DFT results

formula	case	theory	remark	transition level below conduction band (+2/0, between each charge's most stable site) [eV]
oxygen vacancy in amorphous InGaZnO4	168-atom supercell, sample 2	hybrid DFT (HSE06)	a learned potential made the glass; not checked against measurements; the RPA puts such levels lower in energy	-0.25